According to HSE06, the point defect S_O in ZnGaInO₄ in P2/m, monoclinic (Ga and Zn ordered in rows, charge +3, spin 1/2, on the O site with 3 In and 1 Zn at a mean 2.12 Å, about C1 symmetry, nucleus: O with 1 S at 1.63 Å, 1 Ga at 1.98 Å and 1 Zn at 2.19 Å, 1.63 Å from the atom with the most spin) (remark: this charge is never the stable one) has an isotropic ¹⁷O hyperfine coupling a of -8.78 MHz, an axial ¹⁷O hyperfine coupling b (A∥ = a + 2b) of -13.9 MHz, a quadrupole coupling eQVzz/h of ¹⁷O of -10.1 MHz, a field-gradient asymmetry η of 0.23, a net spin on the atom (in its Voronoi cell) of 0.071 electrons and a net s spin on the atom (in its PAW sphere) of 0.001 electrons.
At the r2SCAN+rVV10//rev-vdW-DF2 level, the reaction CH₃CH₂OH* + F* → CH₃CH₂O* + HF* on the W(110) surface (remark: not checked against measurements) shows a reaction energy (each species adsorbed separately) of 0.09 eV.
According to rev-vdW-DF2, C5H5 adsorbed on the Ni/Si-terminated NiSi(111) surface (supercell area of 1.54 nm²) has a work function (0.6 per nm²) of 4.42 eV, a mean Bader charge per adsorbate (0.6 per nm²) of -1.73 e, a work function (1.3 per nm²) of 4.02 eV, a mean Bader charge per adsorbate (1.3 per nm²) of -1.75 e, a work function (1.9 per nm²) of 3.72 eV and a mean Bader charge per adsorbate (1.9 per nm²) of -1.78 e.
At the rev-vdW-DF2 level, Ti(CH₃CH(CH₂)CH₃)Br₃(ad) → TiBr₃(ad) + CH₃CH(CH₂)CH₃(ad) on Al₃Ti(110) (Al-terminated) shows a Ti-C distance in the transition state (breaking bond) of 3.10 Å, a magnitude of the transition state's imaginary frequency (rigid slab) of 48 cm-1, a net Bader charge on the adsorbate in the transition state of -1.63 e and a zero-point correction to the forward barrier of -0.01 eV.
At the harmonic transition-state theory on optB88-vdW//rev-vdW-DF2 level, the dissociation of adsorbed CH₃CHCH into adsorbed CH₃CCH and H on Mo(111) (remark: the same calculation in rev-vdW-DF2 missed its lab check on barriers) shows a log10 of the forward rate constant in s⁻¹ (200 °C) of 8.7, a log10 of the forward rate constant in s⁻¹ (300 °C) of 9.5, a log10 of the forward rate constant in s⁻¹ (400 °C) of 10.1 and a log10 of the backward rate constant in s⁻¹ (300 °C, per site at unit coverages) of 3.9.
According to r2SCAN-D4//ωB97X-D3(BJ), the gas-phase dissociative ionization e⁻ + Mo(NtBu)2Br → Mo(NtBu)2 + Br⁺ + 2 e⁻ (remark: not checked against measurements; a ground state's spin is unsure) has a thermochemical threshold energy at 0 K of 16.05 eV.
At the rev-vdW-DF2 level, the reaction Ir(C2H4)2(Cp)* → Ir(C2H4)(Cp)* + C2H4* on Ir(211) (remark: it probably has a faster way to split) shows a Ir-C distance in the transition state (breaking bond) of 2.53 Å, a magnitude of the transition state's imaginary frequency (rigid slab) of 73 cm-1, a net Bader charge on the adsorbate in the transition state of 0.11 e and a zero-point correction to the forward barrier of 0.02 eV.
According to scalar-relativistic ωB97M-V, the isolated neutral P–S diatomic system (lowest-energy electronic solution found, vs. two non-interacting atoms) (remark: not checked against measurements) has an interaction energy (0.125 Å apart) of 11998.2 eV, an interaction energy (0.15 Å apart) of 8767.4 eV, an interaction energy (0.2 Å apart) of 5074.2 eV, an interaction energy (0.25 Å apart) of 3189.6 eV, an interaction energy (0.3 Å apart) of 2157.4 eV and an interaction energy (0.35 Å apart) of 1559.3 eV.
According to transition-state theory with Eckart tunneling on ωB97M-V//ωB97X-D3(BJ), the gas-phase oxidative addition Ir(Me-amd)(CO)2 + H2 → IrH2(Me-amd)(CO)2 (Me-amd: N,N'-dimethylacetamidinate) (remark: this method missed its lab check on rates; may be far slower at low pressure) has a log10 of the rate constant in cm³ molecule⁻¹ s⁻¹ (100 °C, high-pressure limit) of -22.9, a log10 of the rate constant in cm³ molecule⁻¹ s⁻¹ (200 °C, high-pressure limit) of -20.6, a log10 of the rate constant in cm³ molecule⁻¹ s⁻¹ (300 °C, high-pressure limit) of -19.1 and a log10 of the rate constant in cm³ molecule⁻¹ s⁻¹ (400 °C, high-pressure limit) of -18.0.
At the r2SCAN+rVV10 level, the reaction O-H* + AlHMe2 → O-AlMe2* + H2 (AlHMe2 = hydridodimethylaluminium) on SiOCH model surface of methylated a-SiO₂ (2.8 Si-CH₃/nm², 1.4 OH/nm²) (surface cell area 1.45 nm²) (remark: this method missed its lab check on barriers; one patch of a glass that a learned potential made; the slab may have a lower form) shows an activation barrier (from the adsorbed state) of 0.38 eV and a transition-state energy (relative to the separated reactants) of -0.75 eV.
According to HSE06, vacant O site near the boundary between non-crystalline HfO₂ and non-crystalline In₂O₃ (3.0 Å deep in a-HfO₂ from interface 2, bonded to 3 Hf, for EF at the valence band edge of a-In₂O₃ and O₂ molecules as the reservoir) (remark: one site in one model; a lower structure may be missing; not checked against measurements) has a formation energy (charge +2) of -1.79 eV.
At the RPBE//r2SCAN+rVV10 level, the removal of one surface atom as TiCl(g) on TiN(100) slab, initially bare, with Cl surface coverage of 8.4 atoms per square nanometre (0.71 nm² supercell) (remark: not checked against measurements; an upper bound) shows a removal energy (at the easiest site found, with any ligands taken from the surface) of 5.62 eV.